Relaxed structures from a DFT study of an N vacancy near the interface of Si2N2O on Si(001)

They can include metastable forms and reference structures, such as a clean host or a free molecule. Learned potentials proposed many of the starting structures, and made any amorphous part.

A periodic cell (H8N49O25Si161, net moment 1 μB), relaxed in r2SCAN:
243
Lattice="11.5491 0 0 0 11.5491 0 -0.0578 0.2343 28.0609" pbc="T T T"
O 7.339 7.513 0.077
N 11.334 0.216 0.157
N 3.499 3.299 0.373
Si 9.496 3.937 0.729
Si 6.548 11.504 0.723
Si 1.377 0.3 0.903
Si 5.091 3.696 0.935
Si 1.346 7.733 0.914
Si 5.883 7.657 0.851
Si 9.71 0.1 0.979
Si 10.464 7.81 0.996
Si 2.075 4.004 1.142
Si 1.896 9.781 2.042
Si 5.832 1.831 2.139
Si 9.615 5.884 2.096
Si 5.966 9.649 2.117
Si 9.541 2.072 2.244
Si 5.574 5.728 2.175
Si 9.762 9.682 2.256
Si 1.67 2.07 2.415
Si 1.911 5.96 2.376
Si 7.633 5.831 3.447
Si 3.897 9.758 3.383
Si 3.809 1.927 3.492
Si 7.649 2.012 3.603
Si 11.467 5.778 3.614
Si 7.794 9.627 3.577
Si 0.096 9.743 3.623
Si 11.363 2.048 3.75
Si 3.823 5.939 3.69
Si 7.709 0.047 4.909
Si 3.832 0.053 4.884
Si 3.834 3.894 4.873
Si 7.682 3.96 4.905
Si 7.688 7.715 4.919
Si 11.537 7.769 4.93
Si 3.865 7.903 4.922
Si 11.516 0.079 5.014
Si 11.476 3.953 5.062
Si 5.766 0.074 6.248
Si 5.749 3.951 6.248
Si 1.932 0.086 6.294
Si 9.582 0.059 6.337
Si 1.932 3.913 6.28
Si 1.928 7.798 6.285
Si 5.773 7.815 6.301
Si 9.607 7.761 6.307
Si 9.544 3.958 6.355
Si 5.774 2.022 7.601
Si 1.942 5.843 7.629
Si 5.742 5.855 7.637
Si 1.931 2.009 7.653
Si 9.585 2.008 7.67
Si 9.593 5.864 7.711
Si 1.908 9.72 7.659
Si 5.771 9.741 7.657
Si 9.58 9.692 7.687
Si -0.012 2.016 8.994
Si 3.866 2.035 8.983
Si 7.661 2.022 9.017
Si 0.016 5.828 9.008
Si 3.837 5.834 9.019
Si 7.646 5.857 9.04
Si -0.013 9.723 9.016
Si 3.845 9.737 9.016
Si 7.661 9.741 9.054
Si 0.01 7.772 10.328
Si 3.838 7.78 10.33
Si -0.006 0.117 10.372
Si 3.865 0.147 10.363
Si 7.669 0.134 10.411
Si 0.002 3.906 10.401
Si 3.845 3.912 10.408
Si 7.676 3.921 10.416
Si 7.627 7.795 10.37
Si 9.605 7.771 11.624
Si 9.62 0.131 11.734
Si 1.943 0.188 11.711
Si 1.935 7.804 11.686
Si 5.706 7.769 11.742
Si 5.747 0.149 11.787
Si 1.92 3.9 11.789
Si 5.755 3.903 11.796
Si 9.621 3.899 11.774
Si 1.928 5.887 13.049
Si 9.605 5.896 13.02
Si 5.667 9.726 13.048
Si 9.593 9.684 12.954
Si 1.944 9.787 12.966
Si 5.753 5.84 13.119
Si 1.928 2.011 13.25
Si 9.658 1.987 13.209
Si 5.771 2.033 13.262
Si 0.002 9.821 14.223
Si -0.018 5.981 14.344
Si 7.646 9.588 14.255
Si 7.721 5.826 14.42
Si 3.758 9.801 14.442
Si 3.814 5.865 14.458
Si 7.746 1.949 14.605
Si 0.011 2.021 14.67
Si 3.845 2.047 14.696
Si 0.093 7.983 15.593
Si 3.799 7.838 15.709
Si 7.663 7.756 15.736
Si 7.63 11.367 15.72
Si 0.051 4.17 15.791
Si 7.916 3.985 15.872
Si 11.471 11.463 15.875
Si 3.802 4.098 16.061
Si 3.768 11.681 16.204
Si 9.708 8.1 16.83
Si 5.681 8.152 17.031
Si 5.784 10.641 17.004
Si 5.948 4.016 17.11
Si 1.913 7.897 17.101
Si 9.462 11.031 17.131
Si 9.845 4.354 17.318
Si 1.774 4.65 17.337
Si 1.679 11.15 17.426
O 9.219 0.835 18.037
Si 4.243 1.848 17.976
N 5.857 2.426 17.987
N 1.743 6.315 18.003
N 1.972 9.457 18.036
N 9.404 9.475 17.972
H 10.068 3.191 18.196
Si 9.982 6.506 18.447
O 5.34 7.302 18.425
O 1.341 3.542 18.463
N 1.319 0.675 18.622
N 6.37 4.796 18.64
N 8.491 7.03 19.101
Si 1.613 2.129 19.318
Si 6.298 10.646 19.253
N 3.404 2.309 19.399
Si 6.565 3.231 19.358
Si 8.605 8.729 19.37
Si 8.712 1.239 19.5
Si 5.556 6.058 19.461
O 7.087 9.222 19.485
N 11.187 7.171 19.585
Si 1.23 6.575 19.672
N 8.119 2.823 19.848
Si 1.955 9.48 19.768
H 8.127 6.577 19.934
N 7.369 0.271 19.955
N 4.148 5.244 20.037
O 0.418 9.744 20.277
N 2.252 7.857 20.357
O 10.011 1.047 20.458
Si 4.078 3.493 20.462
O 5.628 3.046 20.685
Si 11.046 8.469 20.745
N 3.043 10.485 20.74
N 1.355 5.305 20.758
O 6.35 6.55 20.831
N 0.782 2.452 20.886
N 9.408 8.876 20.9
Si 4.791 10.141 20.947
Si 2.999 5.45 21.28
Si 10.798 2.005 21.504
Si 8.335 3.177 21.559
N 4.678 8.523 21.632
Si 7.283 0.28 21.668
O 9.947 3.416 21.65
Si 1.322 3.856 21.718
N 3.052 3.78 21.759
H 7.618 4.394 21.928
Si 3.024 8.048 21.932
N 5.723 11.203 22.013
Si 5.933 7.454 22.139
O 0.041 8.069 22.218
Si 2.447 10.75 22.34
Si 8.727 9.282 22.43
N 8.514 10.945 22.411
N 7.913 1.745 22.464
N 2.971 6.493 22.609
N 7.205 8.488 22.685
O 1.074 11.501 22.67
N 2.44 9.201 23.035
N 10.685 1.393 23.146
O 3.493 11.549 23.247
H 5.938 2.54 23.322
Si 5.049 0.316 23.408
Si 9.061 0.719 23.38
N 5.081 2.018 23.427
N 0.763 4.232 23.357
H 6.751 9.068 23.394
N 5.374 6.339 23.457
Si 0.766 1.093 23.812
Si 11.096 8.032 23.758
O 7.931 6.034 23.854
N 10.491 6.475 23.943
N 9.786 9.156 23.866
N 2.126 2.156 23.954
Si 3.777 5.942 24.031
Si 3.789 2.599 24.324
Si 11.277 5.058 24.347
N 3.44 4.301 24.451
Si 6.515 5.956 24.612
Si 1.813 3.716 24.695
Si 2.075 9.341 24.689
Si 9.182 5.914 24.83
N 0.825 8.14 24.911
H 1.534 10.637 24.936
N 5.549 11.341 24.94
N 8.545 11.596 24.922
N 9.852 4.326 25.009
O 6.543 4.467 25.249
Si 9.223 10.046 25.247
H 5.246 10.426 25.254
O 0.501 0.718 25.377
N 3.239 6.791 25.434
N 0.765 5.398 25.758
O 6.42 7.114 25.763
O 3.331 9.336 25.789
Si 1.53 6.907 25.87
N 4.096 2.042 25.979
Si 5.425 0.997 26.143
O 8.1 9.178 26.058
N 6.863 1.972 26.192
O 8.893 6.664 26.243
O 10.412 10.482 26.283
Si 8.255 0.985 26.388
N 9.788 1.751 26.378
N 1.61 3.16 26.364
Si 10.971 0.476 26.526
Si 9.75 3.442 26.46
Si 6.873 3.639 26.626
Si 7.69 7.712 26.578
Si 3.514 7.965 26.668
Si 2.926 2.385 27.166
Si 0.805 4.374 27.252
N 8.366 3.91 27.385
N 1.968 7.589 27.409
O 5.769 4.248 27.596
H 10.003 8.177 27.644
O 5.409 11.718 27.552
N 10.778 4.039 27.69
O 4.694 8.089 27.732
O 2.418 0.959 27.814
N 8.136 0.279 28.022

A periodic cell (H8N49O25Si161, charge -1), relaxed in r2SCAN:
243
Lattice="11.5491 0 0 0 11.5491 0 -0.0578 0.2343 28.0609" pbc="T T T"
N 11.306 0.196 0.128
O 7.308 7.55 0.065
N 3.476 3.312 0.357
Si 9.48 3.909 0.733
Si 6.529 11.495 0.695
Si 5.845 7.686 0.829
Si 1.347 0.312 0.882
Si 5.073 3.701 0.916
Si 1.335 7.777 0.903
Si 9.686 0.086 0.958
Si 10.453 7.811 0.99
Si 2.056 4.016 1.139
Si 1.882 9.806 2.047
Si 5.815 1.828 2.116
Si 5.56 5.74 2.147
Si 9.611 5.874 2.082
Si 5.95 9.66 2.118
Si 9.526 2.05 2.244
Si 9.748 9.68 2.254
Si 1.654 2.074 2.403
Si 1.912 5.984 2.353
Si 7.625 5.829 3.428
Si 3.886 9.768 3.389
Si 3.798 1.922 3.483
Si 7.63 1.998 3.594
Si 11.469 5.782 3.598
Si 7.784 9.625 3.576
Si 0.083 9.751 3.624
Si 11.355 2.041 3.746
Si 3.82 5.941 3.678
Si 7.707 0.041 4.914
Si 3.831 0.057 4.894
Si 3.836 3.892 4.865
Si 7.678 3.953 4.888
Si 7.688 7.708 4.912
Si -0.01 7.768 4.924
Si 3.869 7.901 4.918
Si 11.517 0.079 5.022
Si 11.481 3.952 5.049
Si 5.755 3.945 6.245
Si 1.933 0.081 6.308
Si 5.77 0.068 6.259
Si 9.586 0.055 6.344
Si 1.936 3.906 6.276
Si 9.549 3.949 6.339
Si 1.933 7.792 6.282
Si 5.779 7.808 6.3
Si 9.61 7.754 6.302
Si 5.79 2.019 7.608
Si 1.955 5.836 7.627
Si 5.758 5.848 7.639
Si 1.942 2.01 7.664
Si 9.601 2.007 7.675
Si 9.603 5.849 7.699
Si 1.919 9.706 7.668
Si 5.786 9.729 7.665
Si 9.594 9.682 7.691
Si 0.002 2.015 9.014
Si 3.884 2.03 8.992
Si 7.683 2.017 9.028
Si 0.024 5.816 8.998
Si 3.852 5.825 9.02
Si 7.671 5.844 9.041
Si 0 9.701 9.031
Si 3.861 9.718 9.024
Si 7.68 9.727 9.064
Si 0.025 7.739 10.342
Si 3.866 7.761 10.341
Si 0.019 0.101 10.38
Si 3.891 0.132 10.363
Si 7.698 0.124 10.421
Si 0.023 3.918 10.418
Si 3.871 3.908 10.417
Si 7.697 3.914 10.43
Si 7.671 7.775 10.377
Si 9.652 0.116 11.749
Si 1.975 0.157 11.716
Si 5.756 7.734 11.736
Si 1.954 7.764 11.692
Si 9.636 7.755 11.669
Si 5.772 0.129 11.793
Si 1.951 3.91 11.801
Si 5.779 3.895 11.817
Si 9.641 3.916 11.796
Si 1.985 9.74 12.957
Si 5.735 9.684 13.022
Si 9.647 9.679 12.998
Si 2.015 5.875 13.106
Si 9.608 5.89 13.098
Si 1.952 2.002 13.227
Si 9.688 1.991 13.202
Si 5.794 5.827 13.151
Si 5.781 2.016 13.274
Si 7.688 9.571 14.278
Si 0.075 9.822 14.267
Si 0.038 5.967 14.352
Si 3.826 9.643 14.391
Si 7.713 5.837 14.53
Si 7.78 1.95 14.587
Si 3.913 5.888 14.56
Si 0.046 2.026 14.658
Si 3.829 2.012 14.689
Si 0.216 7.958 15.6
Si 7.646 11.385 15.694
Si 0.106 4.157 15.806
Si 7.674 7.802 15.834
Si 7.879 3.929 15.933
Si 4.098 7.831 15.886
Si 3.786 11.47 15.863
Si 11.495 11.499 15.926
Si 3.866 4.029 16.055
Si 9.802 8.108 16.77
Si 5.76 10.743 16.936
Si 2.072 7.857 17.057
Si 9.458 11.05 17.141
Si 5.924 3.726 17.225
Si 9.875 4.317 17.298
Si 1.88 4.628 17.311
Si 1.873 11.116 17.265
Si 6.029 8.402 17.542
N 9.495 9.468 17.934
N 1.821 6.287 18.007
N 2.038 9.456 17.987
O 9.271 0.869 18.063
N 6.063 2.242 18.215
H 10.153 3.195 18.222
Si 10.021 6.483 18.367
O 1.5 3.504 18.473
O 5.254 7.241 18.508
N 1.981 0.672 18.629
N 6.281 4.714 18.66
Si 5.865 0.546 18.756
O 6.98 9.025 18.885
N 8.526 6.94 19.038
Si 8.512 8.673 19.193
Si 1.701 2.219 19.438
Si 3.562 0.546 19.505
Si 8.717 1.36 19.49
Si 6.598 3.258 19.49
Si 5.515 5.99 19.495
N 11.202 7.178 19.521
Si 1.241 6.585 19.641
Si 1.91 9.467 19.693
N 7.29 0.444 19.862
N 8.193 2.959 19.939
H 8.198 6.502 19.892
N 3.325 2.163 20.007
N 4.132 5.184 20.142
O 0.372 9.758 20.18
N 2.255 7.894 20.344
O 10.001 1.103 20.467
Si 10.958 8.489 20.632
N 3.005 10.655 20.588
Si 4.104 3.474 20.726
Si 5.076 9.972 20.738
N 1.329 5.335 20.77
N 9.295 8.877 20.767
N 0.716 2.514 20.904
O 5.686 3.098 20.853
O 6.356 6.487 20.852
Si 2.958 5.483 21.332
Si 7.272 0.307 21.566
Si 10.761 2.039 21.553
Si 8.344 3.225 21.655
N 4.668 8.491 21.686
O 9.954 3.456 21.791
Si 1.278 3.912 21.768
N 2.995 3.879 21.928
Si 3.026 8.06 21.92
N 5.75 11.182 21.941
H 7.627 4.42 22.08
Si 5.912 7.403 22.14
O 11.487 8.1 22.123
Si 2.462 10.83 22.246
Si 8.686 9.288 22.334
N 8.512 10.958 22.304
N 7.901 1.746 22.467
N 7.167 8.501 22.619
O 1.084 11.566 22.599
N 2.911 6.541 22.653
N 2.394 9.279 22.905
N 10.664 1.362 23.163
H 6.677 9.151 23.237
O 3.508 11.605 23.151
Si 5.076 0.31 23.328
Si 9.025 0.696 23.345
N 5.085 2.024 23.404
H 5.954 2.538 23.36
N 0.734 4.253 23.425
N 5.341 6.299 23.466
Si 11.064 8.046 23.683
Si 0.752 1.084 23.805
N 9.745 9.163 23.793
O 7.901 6.08 23.863
N 10.472 6.491 23.943
N 2.124 2.138 23.956
Si 3.738 5.944 24.053
Si 3.794 2.59 24.318
Si 11.263 5.097 24.419
N 3.434 4.297 24.501
Si 6.487 5.935 24.619
Si 2.071 9.373 24.578
Si 1.815 3.678 24.679
Si 9.157 5.933 24.83
N 0.833 8.166 24.805
H 1.55 10.67 24.862
N 5.516 11.338 24.887
N 8.497 11.567 24.876
N 9.826 4.348 25.032
O 6.564 4.441 25.236
Si 9.186 10.026 25.19
H 5.241 10.409 25.182
O 0.501 0.71 25.375
N 3.2 6.788 25.459
O 3.346 9.341 25.66
O 6.377 7.081 25.783
N 0.662 5.507 25.857
Si 1.486 6.975 25.867
N 4.076 2.031 25.973
O 8.069 9.159 26.01
Si 5.397 0.97 26.113
N 6.837 1.947 26.172
O 10.382 10.468 26.224
Si 8.229 0.959 26.349
N 9.759 1.729 26.33
O 8.862 6.662 26.254
N 1.579 3.205 26.351
Si 10.944 0.457 26.495
Si 9.728 3.423 26.459
Si 6.86 3.61 26.618
Si 7.653 7.709 26.568
Si 3.491 8.019 26.628
Si 2.9 2.408 27.147
Si 0.77 4.407 27.259
N 8.344 3.872 27.395
N 1.933 7.722 27.374
O 5.395 11.678 27.517
O 5.744 4.23 27.568
H 9.99 8.193 27.64
N 10.76 3.984 27.7
O 4.664 8.153 27.704
O 2.379 0.982 27.788
N 8.118 0.262 27.993

A periodic cell (H8N49O25Si161, charge -1), relaxed in r2SCAN:
243
Lattice="11.5491 0 0 0 11.5491 0 -0.0578 0.2343 28.0609" pbc="T T T"
N 11.34 0.228 0.148
O 7.366 7.508 0.102
N 3.506 3.337 0.352
Si 9.508 3.913 0.72
Si 6.547 11.491 0.675
Si 5.894 7.666 0.847
Si 1.383 0.343 0.884
Si 5.099 3.702 0.928
Si 1.385 7.793 0.889
Si 9.715 0.097 0.968
Si 10.491 7.817 0.985
Si 2.082 4.031 1.132
Si 1.901 9.822 2.043
Si 5.813 1.815 2.113
Si 9.626 5.88 2.071
Si 5.966 9.658 2.108
Si 9.531 2.06 2.245
Si 5.574 5.733 2.166
Si 9.767 9.681 2.248
Si 1.923 5.995 2.349
Si 1.67 2.096 2.405
Si 7.637 5.827 3.43
Si 3.897 9.765 3.384
Si 3.801 1.921 3.487
Si 7.628 1.994 3.588
Si 11.475 5.786 3.59
Si 7.793 9.625 3.57
Si 0.095 9.754 3.62
Si 11.36 2.047 3.74
Si 3.821 5.939 3.683
Si 3.817 0.052 4.89
Si 3.821 3.891 4.866
Si 7.661 3.948 4.886
Si 7.675 7.708 4.909
Si 11.527 7.77 4.919
Si 3.855 7.9 4.918
Si 7.692 11.587 4.911
Si 11.504 0.082 5.015
Si 11.468 3.956 5.043
Si 5.733 3.943 6.244
Si 1.914 0.075 6.303
Si 5.748 0.065 6.256
Si 1.914 3.903 6.274
Si 9.529 3.943 6.33
Si 1.913 7.787 6.28
Si 5.759 7.806 6.299
Si 9.593 7.751 6.297
Si 9.568 11.6 6.337
Si 5.746 2.015 7.607
Si 1.916 5.83 7.626
Si 5.717 5.844 7.637
Si 1.904 2.002 7.657
Si 9.563 2.002 7.664
Si 9.566 5.842 7.691
Si 1.88 9.701 7.664
Si 5.746 9.727 7.663
Si 9.558 9.678 7.685
Si 3.832 2.025 8.995
Si 7.638 2.01 9.014
Si 11.507 2.002 9.001
Si 3.806 5.817 9.021
Si 7.628 5.835 9.031
Si 11.528 5.801 8.997
Si 3.814 9.715 9.024
Si 11.506 9.691 9.026
Si 7.638 9.723 9.056
Si 11.51 7.726 10.337
Si 3.801 7.755 10.339
Si 3.819 0.127 10.369
Si 7.636 0.121 10.409
Si 11.502 0.093 10.37
Si 3.799 3.902 10.424
Si 7.636 3.902 10.417
Si 11.51 3.894 10.412
Si 7.611 7.766 10.363
Si 9.581 0.108 11.739
Si 1.89 0.158 11.72
Si 5.693 7.724 11.723
Si 9.565 7.743 11.659
Si 1.883 7.751 11.691
Si 5.708 0.128 11.782
Si 1.868 3.889 11.816
Si 5.715 3.875 11.804
Si 9.574 3.886 11.783
Si 1.866 9.733 12.947
Si 5.664 9.678 12.999
Si 9.556 9.671 12.983
Si 5.722 5.808 13.128
Si 1.896 5.863 13.111
Si 9.535 5.862 13.066
Si 9.603 1.97 13.206
Si 1.861 1.985 13.261
Si 5.701 2.005 13.273
Si 7.602 9.569 14.275
Si 3.732 9.685 14.331
Si 11.506 9.832 14.271
Si 11.464 5.992 14.377
Si 3.819 5.779 14.513
Si 7.648 5.768 14.492
Si 7.69 1.915 14.591
Si 3.759 1.972 14.706
Si 11.483 2.036 14.686
Si -0.033 7.999 15.649
Si 3.779 7.787 15.708
Si 7.519 11.358 15.73
Si -0.025 4.19 15.831
Si 7.575 7.74 15.76
Si 7.785 3.888 15.94
Si 3.728 11.426 15.895
Si 11.358 11.494 15.933
Si 3.781 3.978 16.09
Si 9.56 8.189 16.907
Si 1.858 7.892 17.05
Si 5.675 10.643 17.034
Si 5.63 8.16 17.09
Si 9.305 11.094 17.2
Si 1.753 11.152 17.231
Si 5.853 3.613 17.255
Si 9.741 4.396 17.337
Si 1.773 4.66 17.302
N 1.916 9.478 17.937
O 9.234 0.964 18.046
N 1.728 6.323 17.987
N 9.149 9.546 18.065
N 6.043 2.148 18.259
H 10.062 3.296 18.27
N 1.856 0.758 18.53
O 1.373 3.578 18.482
Si 9.865 6.567 18.471
O 5.345 7.264 18.466
N 6.261 4.664 18.63
Si 5.775 0.369 18.939
N 8.37 7.095 19.137
Si 3.447 0.55 19.423
Si 1.632 2.265 19.4
Si 8.722 1.422 19.506
Si 6.576 3.212 19.5
Si 5.524 5.967 19.453
Si 8.416 8.785 19.519
Si 1.208 6.605 19.649
N 11.14 7.151 19.579
Si 1.837 9.51 19.655
N 7.351 0.471 19.915
N 3.269 2.199 19.906
H 7.998 6.6 19.942
N 8.176 3.002 19.983
N 4.1 5.199 20.047
O 6.98 9.222 20.086
O 0.289 9.738 20.134
N 2.241 7.937 20.297
N 2.808 10.732 20.448
O 10.034 1.174 20.452
Si 4.07 3.478 20.648
Si 5.567 9.946 20.642
Si 11.001 8.46 20.72
O 5.639 3.099 20.844
N 1.341 5.378 20.789
O 6.354 6.401 20.841
N 0.726 2.552 20.919
N 9.388 8.822 20.945
Si 2.989 5.513 21.295
N 4.824 8.506 21.463
Si 7.435 0.301 21.617
Si 10.78 2.083 21.575
Si 8.359 3.243 21.698
O 9.967 3.499 21.819
Si 1.307 3.945 21.768
Si 3.174 8.131 21.8
N 3.022 3.905 21.892
N 5.983 11.083 21.999
Si 5.994 7.403 22.108
Si 2.521 10.864 22.134
H 7.598 4.396 22.153
O 0.078 8.139 22.186
N 8.685 10.96 22.339
N 8.001 1.744 22.513
Si 8.745 9.278 22.459
N 3.047 6.611 22.575
O 1.132 11.5 22.654
O 3.615 0.238 22.805
N 7.29 8.373 22.766
N 2.618 9.333 22.865
Si 5.157 0.309 23.234
N 10.744 1.397 23.185
Si 9.127 0.699 23.392
N 5.204 2.027 23.414
N 0.804 4.282 23.441
H 6.079 2.529 23.463
N 5.415 6.342 23.471
Si 11.154 8.072 23.73
H 7.003 8.581 23.721
Si 0.825 1.062 23.811
O 7.969 6.002 23.902
N 9.81 9.151 23.894
N 2.2 2.12 23.952
Si 3.803 5.968 24.01
N 10.546 6.517 23.968
Si 3.884 2.594 24.289
N 3.503 4.305 24.448
Si 11.343 5.125 24.448
Si 2.238 9.396 24.529
Si 1.897 3.663 24.644
Si 6.54 5.918 24.627
N 0.958 8.225 24.795
H 1.805 10.724 24.84
N 5.448 11.347 24.834
Si 9.234 5.936 24.852
N 8.547 11.554 24.909
N 9.912 4.356 25.043
H 5.316 10.388 25.122
O 6.545 4.422 25.243
Si 9.24 10.024 25.262
O 0.551 0.676 25.381
N 3.258 6.771 25.447
O 3.489 9.309 25.637
O 6.453 7.069 25.793
N 0.679 5.583 25.905
Si 1.556 7.013 25.87
N 4.128 2.066 25.969
Si 5.419 0.963 26.077
O 8.098 9.161 26.062
N 6.871 1.934 26.169
N 9.805 1.73 26.33
N 1.626 3.251 26.324
O 8.936 6.669 26.275
O 10.423 10.471 26.299
Si 8.27 0.964 26.363
Si 10.994 0.465 26.512
Si 9.784 3.423 26.455
Si 6.889 3.597 26.616
Si 7.715 7.693 26.604
Si 3.581 8 26.614
Si 2.94 2.441 27.129
Si 0.806 4.439 27.252
N 8.387 3.872 27.371
N 2.019 7.747 27.375
O 5.439 11.655 27.478
O 5.808 4.225 27.602
H 10.021 8.206 27.639
N 10.806 3.979 27.711
O 4.744 8.12 27.701
O 2.404 1.023 27.781
N 8.149 0.272 28.005

A periodic cell (H8N49O25Si161, net moment 1 μB), relaxed in r2SCAN:
243
Lattice="11.5491 0 0 0 11.5491 0 -0.0578 0.2343 28.0609" pbc="T T T"
N 11.312 0.193 0.124
O 7.307 7.546 0.065
N 3.48 3.3 0.35
Si 9.482 3.908 0.735
Si 6.531 11.486 0.694
Si 5.844 7.679 0.835
Si 1.354 0.301 0.883
Si 5.075 3.694 0.916
Si 1.33 7.766 0.908
Si 9.692 0.083 0.96
Si 10.45 7.808 0.991
Si 2.062 4.006 1.137
Si 1.884 9.797 2.046
Si 5.818 1.822 2.113
Si 5.56 5.733 2.15
Si 9.61 5.871 2.084
Si 5.951 9.656 2.119
Si 9.53 2.048 2.243
Si 9.75 9.677 2.255
Si 1.658 2.065 2.401
Si 1.913 5.974 2.353
Si 7.626 5.827 3.43
Si 3.888 9.766 3.389
Si 3.802 1.92 3.482
Si 7.633 1.997 3.592
Si 11.47 5.778 3.598
Si 7.785 9.625 3.577
Si 0.086 9.748 3.624
Si 11.359 2.04 3.745
Si 3.82 5.938 3.68
Si 7.709 0.042 4.915
Si 3.833 0.057 4.894
Si 3.839 3.891 4.865
Si 7.679 3.951 4.889
Si 7.689 7.708 4.912
Si -0.008 7.767 4.923
Si 3.871 7.9 4.918
Si 11.52 0.079 5.021
Si 11.483 3.95 5.049
Si 5.757 3.946 6.245
Si 1.935 0.085 6.308
Si 5.772 0.071 6.259
Si 9.589 0.057 6.344
Si 1.938 3.907 6.276
Si 9.551 3.949 6.339
Si 1.934 7.795 6.28
Si 5.781 7.81 6.299
Si 9.613 7.755 6.301
Si 5.792 2.021 7.61
Si 1.957 5.839 7.624
Si 5.76 5.851 7.639
Si 1.943 2.013 7.665
Si 9.604 2.009 7.676
Si 9.606 5.851 7.697
Si 1.921 9.71 7.666
Si 5.788 9.732 7.664
Si 9.597 9.685 7.69
Si 0.005 2.022 9.018
Si 3.884 2.036 8.993
Si 7.685 2.02 9.027
Si 0.028 5.821 8.996
Si 3.853 5.831 9.017
Si 7.675 5.848 9.04
Si 0.002 9.707 9.029
Si 3.862 9.724 9.022
Si 7.684 9.731 9.062
Si 0.029 7.745 10.338
Si 3.867 7.767 10.338
Si 0.021 0.106 10.382
Si 3.89 0.138 10.363
Si 7.7 0.128 10.419
Si 0.026 3.928 10.42
Si 3.87 3.916 10.416
Si 7.701 3.918 10.428
Si 7.676 7.78 10.376
Si 1.976 0.166 11.718
Si 5.758 7.741 11.729
Si 1.956 7.774 11.692
Si 9.643 7.761 11.666
Si 5.773 0.136 11.789
Si 9.652 0.12 11.75
Si 1.953 3.924 11.806
Si 5.78 3.905 11.811
Si 9.644 3.927 11.797
Si 1.986 9.749 12.96
Si 5.735 9.69 13.015
Si 9.654 9.682 12.997
Si 5.799 5.836 13.144
Si 2.014 5.891 13.112
Si 9.612 5.902 13.1
Si 1.949 2.014 13.229
Si 9.694 1.999 13.199
Si 5.78 2.026 13.264
Si 7.689 9.574 14.267
Si 0.079 9.828 14.273
Si 0.037 5.975 14.362
Si 3.829 9.651 14.391
Si 7.713 5.86 14.529
Si 7.78 1.974 14.571
Si 3.921 5.901 14.553
Si 0.046 2.032 14.665
Si 3.832 2.027 14.684
Si 0.201 7.968 15.612
Si 7.666 11.405 15.656
Si 0.1 4.162 15.815
Si 7.662 7.823 15.847
Si 7.888 3.95 15.923
Si 4.098 7.841 15.89
Si 3.788 11.485 15.859
Si 11.507 11.503 15.938
Si 3.865 4.045 16.047
Si 9.781 8.143 16.78
Si 5.783 10.768 16.899
Si 2.067 7.833 17.052
Si 9.452 11.077 17.127
Si 5.93 3.779 17.201
Si 9.867 4.348 17.306
Si 1.88 4.609 17.312
Si 1.889 11.098 17.273
Si 6.001 8.423 17.554
N 9.438 9.505 17.944
O 9.262 0.911 18.033
N 1.808 6.269 18.013
N 2.058 9.435 17.99
N 6.069 2.291 18.198
H 10.146 3.243 18.25
Si 9.984 6.52 18.37
O 1.532 3.462 18.47
O 5.226 7.272 18.538
N 2.016 0.618 18.675
Si 5.941 0.616 18.672
N 6.288 4.751 18.651
N 8.485 6.997 19.032
O 6.898 9.088 18.99
Si 8.462 8.726 19.211
Si 3.609 0.537 19.497
Si 8.73 1.382 19.47
Si 1.726 2.191 19.451
Si 6.612 3.299 19.48
Si 5.499 6.004 19.496
N 11.185 7.191 19.526
Si 1.211 6.561 19.637
Si 1.924 9.426 19.684
N 7.297 0.454 19.833
N 8.198 2.971 19.932
H 8.143 6.551 19.876
N 3.364 2.14 20.009
N 4.126 5.179 20.136
O 0.408 9.762 20.201
N 2.249 7.862 20.348
O 10.001 1.091 20.45
Si 10.953 8.503 20.637
N 3.118 10.591 20.618
Si 4.118 3.472 20.729
O 5.705 3.12 20.844
N 1.311 5.314 20.766
N 9.291 8.902 20.771
N 0.729 2.484 20.901
O 6.345 6.487 20.856
Si 4.943 9.98 20.92
Si 2.942 5.464 21.318
Si 7.282 0.313 21.536
Si 10.766 2.016 21.541
Si 8.354 3.226 21.65
N 4.649 8.463 21.684
O 9.966 3.437 21.779
Si 1.272 3.889 21.77
N 2.991 3.862 21.914
Si 2.983 8.023 21.93
N 5.73 11.201 21.899
H 7.65 4.426 22.083
O 11.484 8.11 22.126
Si 5.919 7.379 22.157
Si 8.679 9.285 22.342
Si 2.459 10.805 22.275
N 8.482 10.953 22.306
N 7.895 1.742 22.449
N 7.163 8.485 22.632
O 1.094 11.567 22.571
N 2.904 6.511 22.651
N 2.393 9.254 22.919
N 10.661 1.336 23.146
O 3.519 11.575 23.162
Si 5.078 0.326 23.328
Si 9.014 0.688 23.345
N 5.071 2.031 23.378
H 5.941 2.547 23.363
N 0.727 4.232 23.417
H 6.739 9.033 23.383
N 5.336 6.3 23.473
Si 11.053 8.04 23.687
Si 0.748 1.078 23.798
N 9.736 9.161 23.794
N 2.119 2.13 23.947
O 7.893 6.07 23.863
N 10.466 6.482 23.934
Si 3.732 5.93 24.06
Si 3.784 2.583 24.32
Si 11.257 5.084 24.407
N 3.426 4.286 24.497
Si 6.485 5.928 24.628
Si 2.059 9.357 24.599
Si 1.803 3.672 24.687
Si 9.153 5.925 24.827
N 0.82 8.155 24.813
H 1.544 10.665 24.842
N 5.542 11.34 24.866
N 8.496 11.566 24.875
N 9.821 4.34 25.024
O 6.552 4.431 25.232
Si 9.184 10.026 25.197
H 5.27 10.409 25.158
O 0.498 0.694 25.361
N 3.197 6.789 25.451
O 3.334 9.338 25.673
N 0.68 5.476 25.833
O 6.376 7.081 25.781
Si 1.483 6.958 25.869
N 4.078 2.013 25.962
O 8.06 9.155 26.001
Si 5.409 0.965 26.111
N 6.841 1.945 26.163
O 8.861 6.66 26.248
O 10.382 10.464 26.223
N 9.766 1.727 26.321
Si 8.235 0.96 26.354
N 1.579 3.181 26.351
Si 10.948 0.453 26.496
Si 9.728 3.42 26.457
Si 6.86 3.607 26.62
Si 7.654 7.705 26.572
Si 3.486 8.009 26.637
Si 2.905 2.391 27.149
Si 0.775 4.389 27.26
N 8.345 3.869 27.391
N 1.927 7.701 27.374
O 5.407 11.661 27.502
O 5.743 4.228 27.565
H 9.989 8.189 27.639
N 10.76 3.989 27.693
O 4.663 8.144 27.704
O 2.389 0.964 27.785
N 8.123 0.261 27.99
